compound & space group & theory & mean distance from the Lu site to its 6 nearest neighbours [Å] \\
\hline
LuScIn$_{2}$N$_{4}$ & P2/m, no. 10 & r²SCAN & 2.325 \\
lutetium pyrosilicate & P2$_{1}$/c, no. 14 & r²SCAN & 2.228 \\